Calculated properties

PBE0-D3(BJ)//ωB97X-D3(BJ) gives the gas-phase dissociative ionization e⁻ + RhCp(CO)(thf) → Rh(CO)(thf) + Cp⁺ + 2 e⁻ (thf: tetrahydrofuran) (remark: not checked against measurements) a thermochemical threshold energy at 0 K of 11.07 eV. HISS gives interstitial O near the interface of HfO2/SiO2 on Si(110) (1.1 Å into the amorphous SiO2 from interface 1, the upper (110) face of Si against SiO2, bonded to 2 Si at charge 0, bonded to 2 Si at charge -2) (remark: one site in one model; shallow levels aren't counted; the defect moves or rebonds away from this site) a stable charge across the gap of Si of 0.00 e. DFT-PBEsol gives diffusion of the Hf_Al-v_Al complex in theta-aluminum(III) oxide [C2/m, no. 12] (path: the lowest for long-range travel along one line, charge -2) (remark: a rival form or path lies close; not checked against measurements) a lowest principal value of the saddle's elastic dipole less the ground state's orientation average (positive if it expands the crystal) of -5.3 eV, a middle principal value of the saddle's elastic dipole less the ground state's orientation average (positive if it expands the crystal) of 0.6 eV and a highest principal value of the saddle's elastic dipole less the ground state's orientation average (positive if it expands the crystal) of 4.0 eV. HSE06-D3(BJ)//r²SCAN+rVV10 gives the reaction Sc* + 3 F* + HCOOH(g) → Sc vacancy + ScF2(HCOO)(g) + HF(g) at a top Sc atom (originally bonded to 6 F) on hexacoordinate site on the (100) face of ScF3 (1.62 nm² cell) (remark: r2SCAN+rVV10 missed its lab check on which materials etch; includes a rearrangement of the surface; the vacancy's form may be peculiar to r2SCAN+rVV10) an overall reaction energy per atom removed of 4.70 eV. DFT-r2SCAN gives an As dangling bond with one As, one Ga and one In back-bond near the Al2O3/As-terminated In0.5Ga0.5As(001) interface (1.4 Å into the In0.5Ga0.5As from interface 2, the lower As-terminated (001) face of In0.5Ga0.5As against Al2O3, total charge 0, reaction: among the atoms of As-H + HCl, a step that breaks As-H, As-H and Ga-As and forms As-As and H-H) (remark: one path at one site in one model; a more direct path may be much lower; not checked against measurements) a forward barrier of 1.73 eV and a reverse barrier of 0.74 eV. DFT-r2SCAN predicts that an O atom (neighbours Ga at 1.86 Å (which has 4 O), Ga at 1.87 Å (3 O), In at 2.35 Å (5 O); 3.45 Å from the defect) at an O vacancy holding one H (charge 0; as H on metal; the missing O was bonded to 3 In; nearest metals In at 2.0 Å, In at 2.1 Å, Ga at 2.4 Å, In at 2.6 Å and Ga at 3.1 Å) in amorphous indium gallium zinc oxide with an atomic ratio of In:Ga:Zn = 2:3:1 (remark: a learned potential made the glass; it may ionize in a larger cell; this form is never the stable one in HSE06) has a net s spin on the atom (in its PAW sphere) of 0.006 electrons and a net p spin on the atom (in its PAW sphere) of 0.090 electrons. rev-vdW-DF2//r²SCAN+rVV10 predicts that the reaction B(C2H5)3(g) → B(C2H5)2* + C2H5* (dissociative adsorption; B(C2H5)2 goes to the In adatom and C2H5 to the In rest atom) at an adatom and the nearest rest atom (bare In and bare In) on clean In-adatom InN(0001)-(2×2) surface (1.30 nm² cell) (remark: not checked against measurements; its electronic state is in doubt) has a reaction energy (from the separated reactants to the product) of 0.29 eV. RPBE predicts that Cu substituting for Ni at the NiAl(110)/Si-terminated 3C-SiC(111) coincidence interface (one solute atom per 1.16 nm², matched at 10:14 surface cells, rotated by 10.9°, SiC strained by 1.4% and -0.6%) (remark: the same calculation in r2SCAN missed its lab check; an idealized interface, with no sites tried inside the SiC) has a Rice-Wang change in the work of separation per solute atom (negative if embrittling) (solute on the NiAl fracture surface) of -0.12 eV. PBEsol on r²SCAN geometries predicts that substitutional tungsten on the hafnium site (W_Hf) in hafnium(IV) carbide [Fm-3m, no. 225] (rich limits set by the pure elements or spontaneous vacancies, ignoring other compounds) (remark: not checked against measurements) has a solution energy (Hf-rich, W from bulk W) of 0.95 eV and a solution energy (C-rich, W from bulk W) of -0.27 eV. DFT-HSE06 predicts that an indium–boron defect pair (In_Ga–B_Ga) in wurtzite gallium mononitride [P63mc, no. 186] (charge +1, spin 1/2, about C1 symmetry, nucleus: Ga with 4 N at 1.91 to 1.93 Å, 1.93 Å from the atom with the most spin) has a quadrupole coupling eQVzz/h of ⁶⁹Ga of 12.3 MHz, a field-gradient asymmetry η of 0.07, a net spin on the atom (in its Voronoi cell) of -0.005 electrons, a net s spin on the atom (in its PAW sphere) of -0.005 electrons, a net p spin on the atom (in its PAW sphere) of -0.011 electrons and a net d spin on the atom (in its PAW sphere) of 0.009 electrons. DFT-r2SCAN predicts that a sulfur–nitrogen defect pair (S_O–N_O) in wurtzite zinc monoxide (charge +2, C1 symmetry, local vibrational mode: the highest of 4, shared by the defect's S and N) (remark: its lab check passed, but had no case like this) has an isotope shift of the harmonic wavenumber (¹⁵N in place of ¹⁴N at the defect's N) of -17.2 cm-1 and an isotope shift of the harmonic wavenumber (³⁴S in place of ³²S at the defect's S) of -5.9 cm-1. HSE06-D3(BJ)//r²SCAN+rVV10 predicts that the etch step (*O)3SiF + HF(g) → (*O)2SiF2 + *OH (HF breaking the Si-O back bond) on amorphous SiO2 with a surface OH concentration of 4.1 × 10¹⁴ cm⁻² (at a site where one Si atom starts bonded to F at 1.58, O at 1.60, O at 1.61, O at 1.63 Å, 1.45 nm² cell) (remark: r2SCAN+rVV10 missed its lab check on barriers; one patch of a glass that a learned potential made; one site of one small amorphous model; the reference surface relaxed to a lower form; the surface is metastable, as it has a lower form) has an activation barrier (from the adsorbed state) of 1.43 eV. DD-RSH-CAM gives substitutional rhodium on the titanium site (Rh_Ti) in rhombohedral barium metatitanate a distance from the Rh atom to its nearest neighbour, O (charge +3) of 1.84 Å, a displacement of the Rh atom from the lattice site (charge +3) of 0.20 Å, a distance from the Rh atom to its nearest neighbour, O (charge +1) of 1.83 Å, a displacement of the Rh atom from the lattice site (charge +1) of 0.17 Å, a distance from the Rh atom to its nearest neighbour, O (charge 0) of 1.91 Å and a displacement of the Rh atom from the lattice site (charge 0) of 0.16 Å. r²SCAN+rVV10//rev-vdW-DF2 predicts that the reaction SiHCl3* → SiHCl2* + Cl* on Si-terminated PtSi(011) (axes b < a < c) precovered with 6.3 Cl per nm² (1.58 nm² cell) (remark: the same calculation in rev-vdW-DF2 missed its lab check on clean surfaces' barriers; the layer rearranges into a higher form than its reference, and a lower one may exist; the barrier may be too high, as the path starts above the reactants' lowest state; the surface itself rearranges) has a reverse activation barrier from the separately adsorbed products of 1.61 eV. BEEF-vdW on rev-vdW-DF2 geometries predicts that an ordered monolayer of the phosphonic acid C12H27O3P (R-PO(OH)2 → RPO3H* + H*, R = dodecyl, H* on a surface anion) on bare (110)-oriented RuO2 surface (2.55 molecules per nm², 1 per cell) (remark: not checked against measurements; r2SCAN+rVV10's magnetism here may be an artefact) has a work function of the uncoated surface of 5.78 eV. HSE06 on r²SCAN geometries predicts that an O atom (bonded to 2 Ga and 1 Zn; 3.94 Å from the defect) at interstitial H (charge +1; as a hydroxyl; nearest metals Ga at 2.3 Å, Zn at 2.6 Å, Zn at 2.6 Å, Ga at 3.1 Å and Zn at 3.1 Å) in non-crystalline Ga-Zn oxide of metal composition Ga:Zn = 2:1 (remark: such values missed their lab check; a learned potential made the glass) has a quadrupole coupling C_Q of ¹⁷O of -4.64 MHz. r²SCAN+rVV10 predicts that an O atom (bonded to H and Si, and to Ru of the surface; donating an H bond to O) of intact adsorbed SiMe3(OH) on Ru(0001), with a quarter layer of O in hcp hollows (2×2) (coverage 0.99 per nm²) has a bond length O-H of 0.97 Å, a bond length O-Si of 1.70 Å, a bond length O-Ru (to the surface) of 2.22 Å, a hydrogen-bond length from H to its acceptor (donated to O) of 2.04 Å and a height above the adsorbate-free surface's top heavy atom of 1.0 Å. TASK on r²SCAN geometries gives heavily doped GaSb (F-43m) with 3.12% substitution of Sb by Se ([Se] = 5.5×10²⁰ cm⁻³) (periodic array of neutral dopants, at the undoped r2SCAN+rVV10 lattice, no spin-orbit coupling) (remark: not checked against measurements; the Fermi level is uncertain; the sampled k-points may miss some valleys) a Fermi level above the conduction band edge of 0.473 eV. DFT-HSE06 gives Zn_Hf near the a-HfO2/a-In3GaZn2O8 interface (2.0 Å into the amorphous HfO2 from interface 1, at a site bonded to 8 O) (remark: one site in one model; includes a wider rearrangement of the stack; involves a charge at which the stack's own anions bond to each other; not converged with the cell's size; this method missed its lab check; includes rebonding) a mass-weighted displacement ΔQ between the charge states (+2/0) of 11.8 amu^½ Å. harmonic transition-state theory on optB88-vdW//rev-vdW-DF2 gives CH3CH(CH3)OH* → CH3CH(CH2)OH* + H* on acac-precovered Mo(110) (2.3 acac/nm²) (1.75 nm² cell, acac: acetylacetonate) (remark: the same calculation in rev-vdW-DF2 missed its lab check on clean surfaces' barriers; the layer has a lower arrangement that the search missed; may be too fast, as any rise to the separated fragments isn't counted) a log10 of the forward rate constant in s⁻¹ (200 °C) of 3.5, a log10 of the forward rate constant in s⁻¹ (300 °C) of 5.1 and a log10 of the forward rate constant in s⁻¹ (400 °C) of 6.3. DFT-r2SCAN predicts that vacancy-assisted iron migration in tantalum disilicide [P6222, no. 180] (on Ta's site, paired with a vacancy of Ta) has a Bader charge of Fe (at the transition state) of 0.15 e, a magnetic moment of Fe (at the transition state) of 1.89 μB, a relaxation volume (at the transition state) of -2.1 Å³, a shortest Fe-Si distance (at the transition state) of 2.42 Å and a shortest Fe-Ta distance (at the transition state) of 3.10 Å. DFT-HSE06 gives N-for-Si substitution near the SiO2/Si(001) interface (1.5 Å into the Si from interface 2, at a site bonded to 2 O + 2 Si) (remark: one site in one model; a nearby site is lower; a lower state of another sort isn't counted; includes a wider rearrangement of the stack; its rebonding leaves an atom further out short of a bond; this method missed its lab check) a vertical level above valence band of Si (charge 0 to -1) of 0.77 eV, a relaxation energy after the vertical transition (charge 0 to -1) of 0.39 eV and a mass-weighted displacement ΔQ between the charge states (0/-1) of 2.6 amu^½ Å. rev-vdW-DF2 predicts that TiBr4 adsorbed on Al-terminated γ-TiAl(110) precovered with 8.8 H per nm² (1.37 nm² cell) has a shortest bond from adsorbate Ti to surface Ti of 2.85 Å, a shortest bond from adsorbate Ti to surface Al of 2.90 Å, a shortest bond from adsorbate Br to surface Al of 2.49 Å and a longest Ti-Br bond length within the adsorbate of 2.64 Å. r²SCAN on HSE06 geometries gives Sn on Ga's site next to interstitial H in zinc-blende GaAs [F-43m] (charge +1, spin 1/2, about C3v symmetry, nucleus: As with 3 Ga at 2.47 Å and 1 Sn at 2.60 Å, 2.6 Å from the atom with the most spin, mean of 3 alike) (remark: this charge is never the stable one; the isotropic part lacks core polarization; in a test radical the isotropic part was over 25% off the all-electron value) an isotropic ⁷⁵As hyperfine coupling a of 32.5 MHz and an axial ⁷⁵As hyperfine coupling b (A∥ = a + 2b) of 27.4 MHz. r²SCAN+rVV10 gives the band of the skeletal bend at C bonded to Al and O (mixed with the skeletal bend at Al bonded to 9 Al and C; one mode per cell) at the reacting site after the step Ru(dmbd)(CO)3 → Ru(dmbd)(CO)2* + CO* (dmbd = 2,3-dimethylbutadiene) on clean Al(111) surface (1.1 nm² cell) (remark: not checked against measurements; the product may have lower forms) an infrared intensity (per cell, field normal to the surface) of 0.1 km/mol. ωB97M-V//ωB97X-D3(BJ) predicts that gaseous Mn(Me-amd) (name: (N,N'-dimethylacetamidinato)manganese) (remark: not checked against measurements) has an adiabatic electron affinity of 0.44 eV. DFT-r2SCAN predicts that an O atom (bonded to 1 Ga and 3 Zn; 3.55 Å from the defect) at interstitial H (charge +1; as a hydroxyl; nearest metals Zn at 2.4 Å, Ga at 2.7 Å, Zn at 2.8 Å, Ga at 2.8 Å and Zn at 2.9 Å) in a-InGaZnO4 (low density, 5.53 g/cc) (remark: such values missed their lab check; a learned potential made the glass; the sign means little, as η is near 1) has a quadrupole coupling C_Q of ¹⁷O of 2.29 MHz and a field-gradient asymmetry η of 0.94. ωB97X-D3(BJ) gives the transition state of the gas-phase protolysis Ta((CH3)3CN)(N(CH3)2)3 + (CH3)3CNH2 → Ta((CH3)3CNH)((CH3)3CN)(N(CH3)2)2 + HN(CH3)2 (singlet path) a magnitude of the imaginary frequency of 1318 cm-1 and a total Hirshfeld charge on the first reactant's atoms of -0.01 e. r²SCAN+rVV10 on rev-vdW-DF2 geometries gives an ordered monolayer of the phosphonic acid C8H19O3P (R-PO(OH)2 → RPO3H* + H*, R = octyl, H* on a surface anion) on bare tetragonal SrTiO3(001), TiO2-ended (2.2 molecules per nm², 2 per cell) (remark: this kind of calculation missed its lab check; such changes were mostly too negative) a change in work function on coating (the step in the vacuum level, with no band bending) of -0.60 eV. harmonic transition-state theory on optB88-vdW//rev-vdW-DF2 predicts that the reaction Al(C2H5)3* → Al(C2H5)2* + C2H5* on the Al termination of θ-CuAl2(001) precovered by hfac at 2.2 per nm² (1.83 nm² cell, hfac: hexafluoroacetylacetonate) (remark: the same calculation in rev-vdW-DF2 missed its lab check on clean surfaces' barriers; the barrier may be too high, as the path starts above the reactants' lowest state; the surface itself rearranges; counts from the reactant's rearranged layer; the top may be too high, as its layer is in a higher form than the reactant's; the search may have missed a lower arrangement of the layer; any barrier to entering the layer is left out; only an estimate, as no saddle converged; may be too fast, as any rise to the separated fragments isn't counted) has a log10 of the reaction probability per collision from the gas (300 °C, if the layer doesn't block it) of -2.7. TASK gives interstitial H near the interface of Al2O3 on Al0.25Ga0.75N(0001) (5.1 Å into the amorphous Al2O3 from interface 1, the Ga face, (0001), of Al0.25Ga0.75N against Al2O3, bonded to 1 O at charge +1, bonded to 2 Al at charge -1) (remark: one site in one model; shallow levels aren't counted; its depth differs with its charge) a stable charge with the Fermi level at the VBM of Al0.25Ga0.75N of 1 e and a stable charge with the Fermi level at the CBM of Al0.25Ga0.75N of -1 e. PBEsol ΔSCF on r²SCAN+rVV10 geometries gives an O atom (bonded to H and C, and to Ta of the surface) of intact adsorbed MeOH on Ta2O5 (amorphous, 4.7 surface OH per nm²) (coverage 0.79 per nm²) (remark: not checked against measurements; one small patch, and a learned potential made the glass; the surface is metastable, as it has a lower form) a core-level O 1s binding-energy shift (relative to O bonded to H and C in gaseous MeOH) of -0.39 eV.